Simulation summary

At the DD-RSH-CAM with spin-orbit coupling level, ordered Ba0.5Sr0.5YAlTiO6 in Cm shows a calculated DD-RSH-CAM direct–fundamental gap difference E_g,dir − E_g of 0.00 eV.
At the DD-RSH-CAM with spin-orbit coupling level, Ge3SiS8 in Cc shows a calculated DD-RSH-CAM direct–fundamental gap difference E_g,dir − E_g of 0.01 eV.
According to DD-RSH-CAM with spin-orbit coupling, Sn2TeI2 in R-3m has a calculated DD-RSH-CAM direct–fundamental gap difference E_g,dir − E_g of 0.00 eV.
According to DD-RSH-CAM with spin-orbit coupling, ordered Cs2Te1.5S1.5 in P21/m has a calculated DD-RSH-CAM direct–fundamental gap difference E_g,dir − E_g of 0.03 eV.
According to DD-RSH-CAM with spin-orbit coupling, Be3TeSe2 in Cmc21 has a calculated DD-RSH-CAM direct–fundamental gap difference E_g,dir − E_g of 0.00 eV.
According to DD-RSH-CAM with spin-orbit coupling, RbVCl6 in C2/c has a calculated DD-RSH-CAM direct–fundamental gap difference E_g,dir − E_g of 0.00 eV.
At the DD-RSH-CAM with spin-orbit coupling level, Zn2Si2As3P in C2 shows a calculated DD-RSH-CAM direct–fundamental gap difference E_g,dir − E_g of 0.00 eV.
At the DD-RSH-CAM level, Al2S3 in Imm2 shows a calculated DD-RSH-CAM direct–fundamental gap difference E_g,dir − E_g of 0.00 eV.
According to DD-RSH-CAM with spin-orbit coupling, K2LiSi4As5Te2 in Cmc21 has a calculated DD-RSH-CAM direct–fundamental gap difference E_g,dir − E_g of 0.42 eV.
At the DD-RSH-CAM with spin-orbit coupling level, AgZn2InSe4 in I-42m shows a calculated DD-RSH-CAM direct–fundamental gap difference E_g,dir − E_g of 0.00 eV.
At the DD-RSH-CAM level, Na6BeO4 in P63mc shows a calculated DD-RSH-CAM direct–fundamental gap difference E_g,dir − E_g of 0.00 eV.
At the DD-RSH-CAM with spin-orbit coupling level, BeGeB2N4 in I-42m shows a calculated DD-RSH-CAM direct–fundamental gap difference E_g,dir − E_g of 0.22 eV.